C2CaHf2N6(01-15) surface [R-3m]; r2SCAN meta-GGA; semilocal ionisation energy 5.30 eV; semilocal electron affinity 2.28 eV
Al2Si2O7 [Pnma], (010) surface; r2SCAN meta-GGA; surface energy 0.93 J/m²
N27O9Zr32 [P31m]; r2SCAN meta-GGA; shear modulus 134 GPa; Young's modulus 333 GPa
AgCsPo3Th [Cmcm]; r²SCAN+rVV10; volume 38.9 Å³ per atom
La2Se3 [Pnma]; the study of doping limits (r²SCAN+rVV10, against HSE06's band edges); p-type doping limit above the valence-band top -0.12 eV; n-type doping limit below the conduction-band bottom -1.54 eV
Ca2Pd5Cu5 [Pmmm]; r2SCAN meta-GGA; magnetic moment 0.00 μB per atom
O2SeTh2(10-12) surface [P-3m1]; r2SCAN meta-GGA; work function 2.69 eV
Ba5O13P3 [P6_3/m]; r2SCAN meta-GGA; largest atomic moment 0.90 μB; magnetisation 0.00 T; lead of parallel spins over the best other order -3 meV per magnetic atom